Computed values

Pb2ZrTiO6 (space group P4/mmm) by DFT (PBEsol) (remark: doubtful) => mean electron effective mass 0.75 electron masses
In3P2Sb (space group I-4m2) by MS2 (remark: doubtful: the gap is so narrow that the bands may be inverted) => mean electron effective mass 0.03 electron masses
KGeI3 (potassium germanium iodide) (space group R3m) by r2SCAN meta-GGA => mean electron effective mass 0.36 electron masses
ZnSiCl6 (space group P3) by DFT (PBE) => mean electron effective mass 1.49 electron masses
In2AlGaO6 (space group R3), +0.75% shear, axes [1-100] and [0001] by DFT (PBEsol) => mean electron effective mass 0.23 electron masses
ordered MoSe1.5Te0.5 (space group P3m1), ε_biax = -1% in the (0001) plane by PBE+D3(BJ) => mean electron effective mass 0.49 electron masses
cubic LaAlO3 (space group Pm-3m), +4.5% biaxial strain in the (111) plane by LAK => mean electron effective mass 0.59 electron masses
In5AlP3As3 (space group P3m1) by PBE+D3(BJ) => mean electron effective mass 0.03 electron masses
ordered Sn0.2Si0.8C (space group Imm2) by PBE+D3(BJ) => mean electron effective mass 0.29 electron masses
LiScO2 (lithium scandate) (space group P4_12_12) by DFT (PBEsol) => mean electron effective mass 0.61 electron masses
BN (boron nitride) (space group P-6m2), ε_biax = +3% in the (0001) plane by LDA (VWN) (remark: doubtful: the k-points may have missed a band edge, or a crossing of bands) => mean electron effective mass 0.82 electron masses
Mg3Zn4O7 (space group R3m), R3m ordering, 29% unlike pairs by DFT (PBE) => mean electron effective mass 0.24 electron masses
MgScGaO4 (space group R3m), ε_biax = +1.6% in the (0001) plane, all other strains zero by DFT-LDA => mean electron effective mass 0.40 electron masses
tetragonal sodium niobate (space group P4/mbm), ε_biax = +2% in the (110) plane, all other strains zero by DFT (PBEsol) (remark: doubtful) => mean electron effective mass 0.39 electron masses
SrIn2P2 (space group P6_3/mmc), +3% [0001] uniaxial strain by DFT (PBE) => mean electron effective mass 0.08 electron masses
ScGe2SbSe5 (space group P3m1) by rev-vdW-DF2 (remark: doubtful) => mean electron effective mass 0.58 electron masses
Th2N2BrCl (space group P2_1/m) by DFT (PBEsol) => mean electron effective mass 0.64 electron masses
ordered In0.5Al0.5N (space group P3m1), ε_biax = +0.5% in the (0001) plane by RPBE+D3 => mean electron effective mass 0.16 electron masses
LaLuAl2O6 (space group R32) by DFT (PBEsol) => mean electron effective mass 1.63 electron masses
K3NbO8 (space group I-42m) by r2SCAN meta-GGA => mean electron effective mass 2.67 electron masses
SnSrHf2O6 (space group Amm2) by DFT (PBE) (remark: doubtful) => mean electron effective mass 1.02 electron masses
Mg3ZnTe4 (space group P-43m), -2% biaxial strain in the (111) plane by TPSS (remark: doubtful) => mean electron effective mass 0.19 electron masses
BiTeF (space group P6_3mc) by r2SCAN+D3(BJ) => mean electron effective mass 0.29 electron masses
wurtzite beryllium sulfide by DFT (PBE) => mean electron effective mass 0.43 electron masses